{"formula": "CoPt5", "sg": "P-62m", "case": "Au substituting for Pt (next to 2 Co and 10 Pt), 1 in 30", "xc": "r²SCAN", "density of states within about 0.4 eV of the Fermi energy [states/eV per atom]": 1.061, "spin polarisation in the vicinity of the Fermi level [%]": -34.90, "maximum site-projected spin moment [μB]": 2.376}
{"formula": "ScHCl", "sg": "R-3m", "case": "tungsten-on-scandium substitution, 1 in 8", "xc": "r2SCAN+D3(BJ)", "density of states within about 0.4 eV of the Fermi energy [states/eV per atom]": 0.327}
{"formula": "β-MoB2", "sg": "R-3m", "case": "Pd substituting for Mo, 7.14% Pd", "xc": "TM", "density of states within about 0.4 eV of the Fermi energy [states/eV per atom]": 0.265}
{"formula": "SrRu2BGe2", "sg": "P4/mmm", "case": "neutral C interstitial, 24-atom cell", "xc": "TASK", "density of states within about 0.4 eV of the Fermi energy [states/eV per atom]": 0.226}